C18H15AgN4O4 (P-1, no. 2) by r2SCAN+rVV10 -> average Bader volume of Ag 22.2 Å^3, average Bader volume of C 9.3 Å^3, average Bader volume of O 17.5 Å^3, average Bader volume of N 12.0 Å^3, average Bader volume of H 5.9 Å^3
La2AuS4 (P21/c, no. 14) by r2SCAN shifted to the HSE06 gap -> refractive index at 589 nm in a direction 40° from the a axis 2.93, RI at 589 nm (27° from the c axis) 2.96, refractive index n along [010] at λ = 589 nm 2.97
La3YMg (C2/m, no. 12) by r2SCAN -> ΔHf -0.01 eV atom⁻¹
CaTiSb(PO4)3 (R3c, no. 161) by r2SCAN shifted to the HSE06 gap -> photon energy at which the direct absorption coefficient reaches 1 μm⁻¹ 3.69 eV, calculated blueshift of the absorption onset from the bandgap 0.04 eV, photon energy at which the direct absorption coefficient reaches 10 μm⁻¹ 4.44 eV, α_direct at λ = 589 nm 0.00 per μm, η_max of an ideal 0.5 μm thick solar cell (direct transitions only) 0.5 %